Simulation summary

| Crystal | Symmetry | Method | Cell volume per atom [Å3/atom] |
|---|---|---|---|
| ZnBi2S4 | P-3m1 | r²SCAN+D3(BJ) | 26 |